First-principles data

With PBEsol on HSE06 geometries, we obtain for interstitial O next to interstitial O in HfO2 (space group Pca21) (charge +1, spin 1/2, about C1 symmetry, nucleus: O with 3 Hf at 2.04 to 2.18 Å, 2.44 Å from the atom with the most spin) (remark: this charge is never the stable one; the electron may be partly the host's own) an isotropic hyperfine interaction with the oxygen-17 nucleus of -4.55 MHz, an electron–nuclear dipolar coupling constant T for ¹⁷O (A∥ = A$_{iso}$ + 2T) of -11.8 MHz, a quadrupolar coupling constant χ of oxygen-17 of 1.05 MHz and a spin-up minus spin-down electron count in the atom's Voronoi cell of 0.075 electrons. With HSE06 hybrid DFT, we obtain for a complex of a N-for-O substitution and interstitial H in theta-aluminum(III) oxide (charge -1, spin 1/2, on the O site with 3 Al at a mean 1.83 Å, about Cs symmetry, nucleus: O with 3 Al at 1.78 Å, 2.93 Å from the atom with the most spin) (remark: this charge is never the stable one) an isotropic hyperfine interaction with the oxygen-17 nucleus of -125 MHz, an electron–nuclear dipolar coupling constant T for ¹⁷O (A∥ = A$_{iso}$ + 2T) of -8.98 MHz, a quadrupolar coupling constant χ of oxygen-17 of 2.94 MHz, a η$_{EFG}$ of 0.33, a spin-up minus spin-down electron count in the atom's Voronoi cell of 0.070 electrons and a N$_s$↑ − N$_s$↓ in the atom's PAW sphere of 0.013 electrons. Calculations on a complex of a F-for-O substitution and interstitial F in baddeleyite (zirconium(IV) oxide) (charge -1, spin 1/2, on the O site with 3 Zr at a mean 2.09 Å, about C1 symmetry, nucleus: O with 4 Zr at 2.13 to 2.30 Å, 2.3 Å from the atom with the most spin) with PBEsol on HSE06 geometries yield an isotropic hyperfine interaction with the oxygen-17 nucleus of -0.91 MHz, an electron–nuclear dipolar coupling constant T for ¹⁷O (A∥ = A$_{iso}$ + 2T) of -3.10 MHz, a quadrupolar coupling constant χ of oxygen-17 of -0.85 MHz and a spin-up minus spin-down electron count in the atom's Voronoi cell of 0.033 electrons. Calculations on a complex of a C-for-O substitution and a Si-for-Ga substitution in beta-gallium sesquioxide (charge 0, spin 1/2, on the Ga site with 4 O at a mean 1.84 Å and the O site with 3 Ga at a mean 1.87 Å, about C1 symmetry, nucleus: O with 1 Si at 1.68 Å and 2 Ga at 2.05 to 2.15 Å, 2.81 Å from the atom with the most spin) with r²SCAN on HSE06 geometries (remark: in a test radical the isotropic part was over 25% off the all-electron value) yield an isotropic hyperfine interaction with the oxygen-17 nucleus of -8.25 MHz and an electron–nuclear dipolar coupling constant T for ¹⁷O (A∥ = A$_{iso}$ + 2T) of -2.70 MHz.